First-principles data

| formula | symmetry | case | theory | remark | result |
|---|---|---|---|---|---|
| W$_{3}$VS$_{7}$Se | P3m1, no. 156 | - | PBEsol+DMFT | - | largest long-lived d-shell local moment in the paramagnetic state 0.487 μ_B; max. d-shell μ$_{inst}$ 1.821 μ_B |
| Ti4Mo | P-1 | neutral Ti-on-Mo antisite, 30-atom cell, Ti-rich | MS-B86bl | doubtful: it includes the strain energy of another functional's geometry | defect formation enthalpy ΔH$_{f}$ 0.4 eV |
| CuH$_{3}$NCl | I2$_{1}$3, no. 199 | - | r²SCAN+D3(BJ)-ATM | - | calculated largest gap near E$_{F}$ 2.504 eV; calculated energy of the lowest unoccupied state relative to the highest occupied state 2.504 eV |
| scandium tungsten bismuth oxide Sc$_{2}$WBiO$_{8}$ | Cmmm, no. 65 | (010) face, slab thickness = 3.4 Å | WC | - | electronic DOS in a window of about ±0.2 eV centered on the Fermi energy 0.083 states/eV per atom |
| Mn3Fe8Si5 | Pm-3m | - | r²SCAN+rVV10 | - | electronic DOS in a window of about ±0.4 eV centered on the Fermi energy 0.530 states/eV per atom; degree of spin polarisation around E$_{F}$ 91.70 %; largest atomic spin magnetic moment 2.928 μ_B |
| Ge$_{5}$Si(100) slab | P2$_{1}$, no. 4 | 11.8 Å film with H-terminated surfaces | PET-OMAD-S (machine-learned potential) | - | surface energy referenced to the bulk and molecular H$_{2}$ 0.336 J/m² |
| VSnS2Se2 | Pm | P substituting for Se (site 1 of 4), 25% P | LAK | - | electronic DOS in a window of about ±0.4 eV centered on the Fermi energy 0.295 states/eV per atom; degree of spin polarisation around E$_{F}$ 78.70 %; net spin magnetic moment per cell 3.074 μ_B; largest atomic spin magnetic moment 1.827 μ_B |
| Mg-Cu-In compound MgCu$_{8}$In$_{3}$ | P3m1, no. 156 | Ge substituting for In (Ge$_\text{In}$) (next to 12 Cu, 3 In and 1 Mg), substituted fraction x = 1/9 | DFT (PBEsol) | - | ΔE$_{sub}$ 0.4 eV |